1. Ba2SrMg2As4 (C2/m): PET-OMat-S (machine-learned potential) transverse speed of sound in a polycrystal 2.291 km/s, elastic Debye temperature 246.0 K
2. Ga2BP3 (I-4m2): PBEsol transverse speed of sound in a polycrystal 4.145 km/s, elastic Debye temperature 532.3 K
3. Fe6SiGe2 (P-62m): PBEsol transverse speed of sound in a polycrystal 2.876 km/s, elastic Debye temperature 423.7 K
4. Al2AsSb (P3m1): PBEsol transverse speed of sound in a polycrystal 2.836 km/s, elastic Debye temperature 317.7 K
5. Mg3Ta2NbN6 (C2/m): PET-OMat-S (machine-learned potential) transverse speed of sound in a polycrystal 4.059 km/s, elastic Debye temperature 609.4 K
6. BeRuTi2 (P4/mmm): PET-OMAD-S (machine-learned potential) transverse speed of sound in a polycrystal 3.163 km/s, elastic Debye temperature 443.2 K
7. CsZnAgSe2 (Cmme): LDA transverse speed of sound in a polycrystal 1.369 km/s, elastic Debye temperature 152.2 K
8. Pd4InGa3Sn4 (P-43m): PET-OMat-S (machine-learned potential) transverse speed of sound in a polycrystal 1.241 km/s, elastic Debye temperature 151.2 K
9. Hf4GeC3 (Pm-3m): PET-OMAD-S (machine-learned potential) transverse speed of sound in a polycrystal 3.111 km/s, elastic Debye temperature 427.2 K
10. Na2BeGeSeS3 (P1): PET-MAD-S 1.6 (machine-learned potential) transverse speed of sound in a polycrystal 2.245 km/s, elastic Debye temperature 269.4 K
11. CsCaBrCl2 (P4/mbm): PBEsol transverse speed of sound in a polycrystal 1.956 km/s, elastic Debye temperature 204.1 K
12. Zr2ZnIn (Pmmm): HISS transverse speed of sound in a polycrystal 2.543 km/s, elastic Debye temperature 310.7 K